Computed values

HSE06 run on rutile tin dioxide, nearest-neighbor Nb_Sn–Zn_Sn pair, charge 0, spin 1/2, about Cs symmetry, nucleus: Sn with 6 O at 2.00 to 2.17 Å, 2.17 Å from the atom with the most spin (remark: the isotropic part lacks core polarization) finished: A(¹¹⁹Sn) principal value (smallest in magnitude) = 107 MHz, intermediate-magnitude principal component of the tin-119 hyperfine interaction = 113 MHz, largest-magnitude principal value of the ¹¹⁹Sn hyperfine tensor = 128 MHz